Computed values

* InGaZnO<sub>4</sub> with an amorphous structure, O atom (bonded to 1 In, 1 Ga and 2 Zn; 3.80 Å from the defect) at interstitial H (charge -1; as a hydroxyl; nearest metals Ga at 2.3 Å, Ga at 2.4 Å, Zn at 2.4 Å, In at 2.6 Å and Zn at 2.7 Å): r²SCAN (remark: such values missed their lab check; a learned potential made the glass; it may ionize in a larger cell; metals trap two of the electrons, and in HSE06 such forms are almost never as stable as charge +1; includes a lasting rearrangement of the glass; the sign means little, as η is near 1) quadrupole coupling C_Q of ¹⁷O 2.39 MHz, field-gradient asymmetry η 0.93